Within r²SCAN+rVV10, wurtzite ZnO with Cd on 16.7% of the cation sites (stress-free, one quasi-random Zn40Cd8O48 cell, uniform polarization reversal through the layered hexagonal structure) (remark: not checked against measurements) is found to have a transition-state energy for polarization switching, relative to the initial polar state of 102.0 meV per formula unit, an energy of the switched state referenced to the as-built state, dopants staying on the same sites of 0.5 meV per formula unit and a ½ΔP on switching, c-axis component of 81.3 μC/cm2.
Pca2₁ HfO2 with 3.12% Ca on cation sites, compensated by vacancies on 1.56% of O sites ((001) layer under equibiaxial strain of -2%, one Hf31CaO63 special quasi-random cell, domain-wall-free switching through Pbcm with oxygen displaced across the cation layers) was studied in HSE06 on r²SCAN+rVV10 geometries (remark: not checked against measurements), where its transition-state energy for polarization switching, relative to the initial polar state equals 166.1 meV per formula unit.
Within HSE06 on r²SCAN+rVV10 geometries, Pca2₁ ZrO2 with 6.25% Y on cation sites, compensated by vacancies on 1.56% of O sites ((001)-oriented film at -1% biaxial strain, single Zr30Y2O63 special quasirandom structure, lowest unconstrained polarization-switching path found for 32 formula units) (remark: not checked against measurements) is found to have a transition-state energy for polarization switching, relative to the initial polar state of 26.5 meV per formula unit.
Within DFT-r2SCAN, wurtzite GaN with Sc on 16.7% of the cation sites ((0001) film at -1% biaxial strain, one quasi-random Ga40Sc8N48 cell, uniform polarization reversal through the layered hexagonal structure) (remark: not checked against measurements) is found to have a transition-state energy for polarization switching, relative to the initial polar state of 498.9 meV per formula unit and an energy of the switched state referenced to the as-built state, dopants staying on the same sites of 0.5 meV per formula unit.